We ran DFT (r2SCAN) on an In atom (bonded to 6 O at 2.10 to 2.44 Å) in amorphous oxide with a metal composition of In:Ga:Zn = 4:1:1 (quenched sample no. 6, free of defects) (remark: such values missed their lab check, which had only other elements; a learned potential made the glass) and found that its quadrupole coupling constant C_Q of ¹¹⁵In is -121 MHz and its quadrupole asymmetry parameter η is 0.49.
We ran DFT (r2SCAN) on an In atom (bonded to 5 O; 3.72 Å from the defect) at interstitial H (charge -1; as H on metal; nearest metals In at 1.7 Å, Zn at 1.8 Å, In at 2.1 Å, In at 3.3 Å and In at 3.4 Å) in amorphous indium zinc oxide with an atomic In:Zn ratio of 2:1 (remark: such values missed their lab check, which had only other elements; a learned potential made the glass; usually not the lowest form at this charge) and found that its quadrupole coupling constant C_Q of ¹¹⁵In is -164 MHz and its quadrupole asymmetry parameter η is 0.49.
We ran DFT (r2SCAN) on an In atom (bonded to 5 O; 2.70 Å from the defect) at an O vacancy with one H 2.3 Å away (charge -1; as H on metal; the missing O was bonded to 1 In and 2 Zn; the metals nearest to the vacant site are Zn at 1.5 Å, Zn at 1.6 Å, In at 1.8 Å, In at 3.0 Å and In at 3.7 Å) in amorphous indium zinc oxide with an atomic In:Zn ratio of 5:1 (remark: such values missed their lab check, which had only other elements; a learned potential made the glass; it may ionize in a larger cell; metals trap two of the electrons, and in HSE06 such forms are almost never as stable as charge +1) and found that its quadrupole coupling constant C_Q of ¹¹⁵In is 226 MHz and its quadrupole asymmetry parameter η is 0.23.
We ran DFT (r2SCAN) on an In atom (bonded to 6 O at 2.07 to 2.37 Å) in a-In2O3 (quenched sample no. 6, free of defects) (remark: such values missed their lab check, which had only other elements; a learned potential made the glass) and found that its quadrupole coupling constant C_Q of ¹¹⁵In is -123 MHz and its quadrupole asymmetry parameter η is 0.64.